Calculated properties

| formula | case | functional | remark | transition level above valence band of amorphous Si3N4 (+1/0) [eV] |
|---|---|---|---|---|
| Sb-for-Si substitution at an undercoordinated Si site (three Si–N back bonds, one dangling bond) near the interface in SiO2-capped Si3N4 | at a depth of 6.8 Å in amorphous Si3N4 from interface 1 | HSE | one site in one model; the glass itself may hold the carrier; this method missed its lab check | 0.16 |